PET-OMat-S (machine-learned potential) predicts that Fe₂Pt₂PdNi₃ in Pmm2 has a V/N of 13.0 Å³/atom.
SevenNet-l3i5 (machine-learned potential) gives NaBiTi₂O₆ in P4/mmm a Voigt–Reuss–Hill shear modulus of 76.02 GPa, an aggregate Young's modulus Y (VRH) of 200.1 GPa, a C11 of 286.3 GPa, a C12 of 114.2 GPa, a C13 of 130.7 GPa and a C33 of 307.8 GPa.
PET-OMAD-S (machine-learned potential) gives CsTlBr₃ in Pm-3m (+3% [110] uniaxial strain, lateral dimensions fixed) a total energy per atom referenced to zero strain of 3.262 meV/atom and a tension-positive uniaxial stress of 0.902 GPa.
PET-OMAD-S (machine-learned potential) predicts that InAlAsSb in R3m has a V/N of 28.6 Å³/atom.
MEAM (force field) predicts that MnFe₄Ni₁₁ in Cm ((010) plane strained biaxially by -1.2%) has a total energy per atom referenced to zero strain of 2.459 meV/atom and an average in-plane normal stress (+ tensile, − compressive) of -2.934 GPa.
r2SCAN meta-GGA predicts that GaAlPSb in P3m1 has a hole eff. mass (directional harmonic avg.) of 0.190 m_0.
PBE+U gives V₃C₂F in P-4m2 ((001) plane strained biaxially by +2.4%) a DOS within ~0.2 eV of EF of 0.286 states/eV per atom, a spin polarization P close to the Fermi level of 89.08 % and a largest atomic spin magnetic moment of 1.962 μ_B.
PET-OMat-S (machine-learned potential) predicts that InAlSb₂ in P3m1 (sheared by +1.8% between the [11-20] and [0001] axes) has a frequency of the lowest Γ-point optical mode (negative values denote imaginary frequencies) of 36.43 cm-1.